We ran rev-vdW-DF2 on *BH₃ + *Cl → *BH₂ + *HCl on W(110) (remark: not checked against measurements) and found that its ΔE_rxn (species adsorbed separately) is 2.15 eV.